cristobalite-like germanium(IV) selenide (I-42d, tetragonal), As_Ge defect; r²SCAN+rVV10 with HSE06 band edges (remark: a charge may not be stable; this method missed its lab check on levels); zero-phonon energy for electron capture at a centre of charge 0: 1.24 eV; lattice relaxation energy for electron capture by the 0 charge state: 0.45 eV; mean phonon energy of the q → q − 1 electron-capture transition with q = 0: 20 meV; Huang–Rhys factor (lower bound) for electron capture in the 0 charge state: 22.2; classical CC-diagram barrier to nonradiative electron trapping by a defect of charge 0: 0.34 eV; free-to-bound emission linewidth at 300 K (electron capture in charge state 0): 0.37 eV
zircon-type hafnium(IV) silicate, P_Hf defect; r²SCAN with HSE06 band edges (remark: this method missed its lab check on levels); zero-phonon energy for electron capture at a centre of charge +1: 4.49 eV; lattice relaxation energy for electron capture by the +1 charge state: 2.38 eV; mean phonon energy of the q → q − 1 electron-capture transition with q = +1: 77 meV; Huang–Rhys factor (lower bound) for electron capture in the +1 charge state: 30.9; classical CC-diagram barrier to nonradiative electron trapping by a defect of charge +1: 0.47 eV; free-to-bound emission linewidth at 300 K (electron capture in charge state +1): 1.06 eV